First-principles data

According to LDA on r2SCAN+rVV10 geometries, an unsupported 5-cation-layer (111) slab cleaved from ferroelectric o-ZrO2 (Pca21) (polar along c, added OH⁻/H⁺ ion pairs at 1 per 46 Å² cell, anion on the positive face and cation on the negative) (remark: not checked against measurements) has a surface energy γ (mean of both faces, relative to the crystal and free H2O at 0 K) of 1.10 J/m², an energy measured from the monoclinic (P21/c) bulk and a reservoir of free H2O at 0 K of 353.4 meV per cation, a ΔE_bulk of the parent phase relative to the m-phase (P21/c) of 40.1 meV per cation and an energy of reaction of the pristine film with H2O, per charge pair formed on its faces (negative if exothermic) of -2.495 eV.
According to one-shot HSE06 on r2SCAN+rVV10 orbitals and geometries, a free-standing (101) film of 8 cation layers cut from polar orthorhombic (Pca21) HfO2 (polar axis c, with 1 × (F⁻ added on the positive face and O replaced by F on the negative face) per 36 Å² cell) (remark: not checked against measurements) has a surface energy γ (mean of both faces, relative to the crystal and free HF and H2O at 0 K) of 1.03 J/m², an energy measured from bulk monoclinic (P21/c) and reservoirs of free HF and H2O at 0 K of 364.1 meV per cation, a ΔE_bulk of the parent phase relative to the m-phase (P21/c) of 71.9 meV per cation, a formation energy per surface charge pair from the bare film and HF, with H2O as byproduct (negative values are favorable) of -4.099 eV and a change in ionization potential relative to the bare film (from the bulk VBM, averaged over both surfaces) of 0.61 eV.